Simulation summary

## diamond cubic Si, substitutional cobalt impurity, charge -1, spin 1, about Cs symmetry, nucleus: Co with 4 Si at 2.31 to 2.33 Å, part of the defect and with the most spin
HSE06 results
remark: transition-metal guests' couplings missed their lab check; the orbital term is left out, and may be large
smallest-magnitude principal value of the ⁵⁹Co hyperfine tensor: -25.7 MHz
cobalt-59 hyperfine coupling tensor eigenvalue with the second-largest absolute value: -60.8 MHz
⁵⁹Co A-tensor principal component (largest in magnitude): -133 MHz
core contribution to the ⁵⁹Co Fermi-contact hyperfine constant: -241 MHz